DFT-r2SCAN run on YNbN2Se in P-6m2 (remark: doubtful: it includes the strain energy of another functional's geometry) finished: formation energy = -1.5 eV/atom
DFT-r2SCAN run on FeRuSiP in Pm, periodic 1/1 multilayer (remark: doubtful: it includes the strain energy of another functional's geometry) finished: formation energy = -0.4 eV/atom
DFT-PBE run on Sc2InN3 (scandium indium nitride) in Immm finished: formation energy = -1.1 eV/atom
MACE-MPA-0 (machine-learned potential) run on YTaGe2 (yttrium tantalum germanide) in Pmc21 finished: formation energy = -0.4 eV/atom
DFT-PBE run on ordered Ti0.5Zr0.5N in P-6m2 finished: formation energy = -1.7 eV/atom
DFT-PBE run on paraelectric lithium metaniobate in R-3c finished: formation energy = -2.6 eV/atom; vs experimental value: LiNbO3 (R3c): formation enthalpy = -1338 kJ/mol
DFT-PBEsol run on HfGeSi2O8 in Pmm2, periodic 2/2 multilayer finished: formation energy = -2.6 eV/atom
SevenNet-0 (machine-learned potential) run on CoCuIn in P3m1 finished: formation energy = 0.3 eV/atom
DFT-PBEsol run on NbVW2Ge4Si4 in Pmmm, 1 + 1 superlattice (remark: doubtful: it includes the strain energy of another functional's geometry) finished: formation energy = -0.3 eV/atom
DFT-PBEsol run on CsAgO in Cmcm finished: formation energy = -0.8 eV/atom
PBE+SOC run on In2AlPSb2 in I-4m2 (remark: doubtful: it includes the strain energy of another functional's geometry) finished: formation energy = -0.1 eV/atom
PET-OMat-S (machine-learned potential) run on Pb4MnFeSe4Te2 in P3m1, 2 + 2 superlattice finished: formation energy = -0.3 eV/atom